First-principles data

When YSc2PtGa3Ge2 (space group Amm2) is calculated with GGA-PBEsol, the density of states within about 0.4 eV of the Fermi energy is 0.446 states/eV per atom.
When a substitutional Zn impurity at the In site (Zn(In)) in Hf2Nb2In (space group I4/mmm) (1 in 5) is calculated with GGA-PBEsol, the density of states within about 0.4 eV of the Fermi energy is 0.883 states/eV per atom.